Calculated properties

According to HISS, oxygen vacancy (V_O) close to the interface between amorphous SiO2 and amorphous InGaZnO4 (site with 1 Ga and 2 In neighbors in amorphous InGaZnO4, 1.3 Å away from interface 1) (remark: one site in one model; the glass itself may hold the carrier; not converged with the cell's size; a lower structure may be missing; the same calculation in HSE06 missed its lab check) has a (+2/0) charge transition level above the VBM of amorphous InGaZnO4 of 3.35 eV.
According to harmonic transition-state theory on r2SCAN+rVV10//rev-vdW-DF2, the surface reaction WCl6* + Si* → WCl5* + SiCl* on the Si-terminated (112) surface of tetragonal WSi2 (remark: the same calculation in rev-vdW-DF2 missed its lab check on barriers) has a log10 k_fwd (s⁻¹ per site, unit coverages) at 200 °C of 4.5, a log10 k_fwd (s⁻¹ per site, unit coverages) at 300 °C of 6.0, a log10 k_fwd (s⁻¹ per site, unit coverages) at 400 °C of 7.0 and a log10 of the reverse reaction rate per site in s⁻¹ at unit coverages and 300 °C of -2.5.
At the rev-vdW-DF2 level, the reaction RuO(cymene)* → Ru(cymene)* + O* on Ru(0001) (cymene: p-cymene) (remark: this method missed its lab check) shows a forward activation barrier from the adsorbed reactant of 0.15 eV.
At the optB88-vdW//rev-vdW-DF2 level, the reaction Rh(C2H4)2Cp(g) + 49/4 O2(g) → Rh(s) + 9 CO2(g) + 13/2 H2O(g) (remark: this method missed its lab check, putting depositions too far uphill) shows an electronic reaction energy ΔEr of -51.94 eV, a ΔG_rxn (200 °C, each gas at 1 bar) of -52.78 eV, a ΔG_rxn (300 °C, each gas at 1 bar) of -53.03 eV and a ΔG_rxn (400 °C, each gas at 1 bar) of -53.28 eV.
At the ωB97M-V//ωB97X-D3(BJ) level, the gas-phase reaction HF + Si(OH)(OSiH3)3 → H2O + SiF(OSiH3)3 (second reactant: a molecular model of a lone silanol; surface modeled: silica) (remark: not checked against measurements) shows a heat of reaction ΔH at 298 K of -38.9 kJ/mol, a free enthalpy of reaction ΔrG at 100 °C and 1 bar of -35.7 kJ/mol, a free enthalpy of reaction ΔrG at 200 °C and 1 bar of -35.0 kJ/mol, a free enthalpy of reaction ΔrG at 300 °C and 1 bar of -34.2 kJ/mol and a free enthalpy of reaction ΔrG at 400 °C and 1 bar of -33.3 kJ/mol.
According to rev-vdW-DF2//r2SCAN+rVV10, the etch step (*Ge)2(*GeH)GeH + N2O(g) → (*Ge)(*GeH)GeH-O-*Ge + N2(g) (N2O inserting O into the Ge-Ge back bond) on Ge(100)-(2×1), with one H on each dimer atom (1.28 nm² cell) (remark: not checked against measurements; other bonds change too) has an E_rxn, isolated reactants to isolated products of -2.25 eV, an energy change from the separated reactants to the products as adsorbed, desorption not included of -2.35 eV and a desorption energy of the product molecule of 0.10 eV.
According to r2SCAN on HSE06 geometries, P replacing Si in alpha-quartz silica (charge 0, spin 1/2, about C2 symmetry, nucleus: Si with 4 O at 1.60 to 1.62 Å, 4.5 Å from the atom with the most spin, mean of 2 alike) (remark: this charge is never the stable one; the isotropic part lacks core polarization) has a ²⁹Si Fermi contact term of 0.65 MHz and an anisotropic HF interaction constant b for ²⁹Si (defined by A∥ = a + 2b) of -0.18 MHz.
According to LAK on r2SCAN geometries, a Ga atom (neighbours O at 1.79, 1.87, 1.88 and 2.00 Å; nearest metal Ga at 2.84 Å; 3.25 Å from the defect) at interstitial H (charge +1; as a hydroxyl; nearest metals Ga at 2.3 Å, Zn at 2.5 Å, Zn at 2.9 Å, In at 3.0 Å and In at 3.1 Å) in a-InGaZnO (In:Ga:Zn = 2:2:1) (remark: such values missed their lab check; a learned potential made the glass) has a ⁷¹Ga NMR quadrupolar coupling parameter C_Q of 31.5 MHz and a quadrupolar asymmetry parameter ηQ of 0.81.
According to DFT (PBEsol), Co replacing Al in tetragonal titanium trialuminide (Al3Ti) [I4/mmm] (Al site, Wyckoff position 4d, Al3Ti-type (D0_22)) (remark: not checked against measurements; it's magnetic in only some functionals) has a formation energy relative to the most stable Co site in the extreme Al-rich limit, where a native defect has zero formation energy of 1.75 eV, a formation energy relative to the most stable Co site in the extreme Ti-rich limit, where a native defect has zero formation energy of 0.00 eV and an E_f − E_f,min for Co sites at mid-range chemical potentials of 0.50 eV.
According to HSE06 hybrid DFT, the vacancy-H pair (V_{Be}–H_{i}) in wurtzite beryllium oxide [P63mc] (lowest-energy structure taken separately for each charge) (remark: not checked against measurements) has a CTL (+1/0) referenced to the valence band edge, cell volume changed hydrostatically by -1.5% of 0.863 eV, a CTL (+1/0) referenced to the valence band edge, cell volume changed hydrostatically by +1.5% of 0.901 eV, a thermodynamic transition level ε(+1/0) relative to the valence band maximum under -2% biaxial strain in the (001) plane of 0.886 eV, a thermodynamic transition level ε(+1/0) relative to the valence band maximum under +2% biaxial strain in the (001) plane of 0.788 eV, a Fermi level above EV at which the stable charge state changes between +1 and 0, for the lowest-energy defect orientation at -1% strain under uniaxial stress along [100] of 0.891 eV and a Fermi level above EV at which the stable charge state changes between +1 and 0, for the lowest-energy defect orientation at +1% strain under uniaxial stress along [100] of 0.858 eV.
At the a collision-limit estimate on ωB97M(2)//PBE0-D3(BJ) level, the gas-phase reaction Ti(MeCp)(OiPr)3 → Ti(MeCp)(OiPr)2 + OiPr (remark: not checked against measurements) shows a log10 of an upper bound on the high-pressure rate constant in s⁻¹ at 200 °C of -21.6, a log10 of an upper bound on the high-pressure rate constant in s⁻¹ at 300 °C of -14.3 and a log10 of an upper bound on the high-pressure rate constant in s⁻¹ at 400 °C of -9.1.
At the LAK on r2SCAN geometries level, an O atom (neighbours Ga at 1.86 Å (which has 3 O), In at 2.13 Å (5 O), In at 2.21 Å (5 O); 1.88 Å from the defect) at an O vacancy holding one H (charge -1; as H on metal; the missing O was bonded to 3 In and 1 Ga; nearest metals Ga at 1.3 Å, In at 1.7 Å, In at 2.6 Å, In at 2.6 Å and In at 3.7 Å) in amorphous indium-gallium oxide (3:1 In:Ga) (remark: such values missed their lab check; a learned potential made the glass; metals trap two of the electrons, and in HSE06 such forms are almost never as stable as charge +1; the sign means little, as η is near 1) shows a ¹⁷O QCC (C_Q) of 3.71 MHz and a quadrupolar asymmetry parameter ηQ of 0.95.